TiSi, (100) film, about 7 Å thick, with Nb for the outermost Ti / r²SCAN / WF: 3.82 eV